Computed values

formula, space group, functional, remark, conduction-band effective mass [mₑ]
KGeO6I, "P312, No. 149", LAK, -, 0.56
Sc3RbCu2O6, "C2/m, No. 12", rSCAN, -, 0.66
K3Ag3Sb2, "R-3m, No. 166", HLE16, -, 0.47
RbNaCdSnCl6, "R3, No. 146", r2SCAN+rVV10, -, 0.55
AgHg2GaS4, I-42m, mTASK, -, 0.15
Al2SSe2, "Imm2, No. 44", rev-vdW-DF2, doubtful: two programs disagree under rev-vdW-DF2, 0.38
Lu2Cl3I3, "P-6, No. 174", HSE, doubtful, 0.74
SrPtO3, Cmcm, HSE, doubtful, 1.08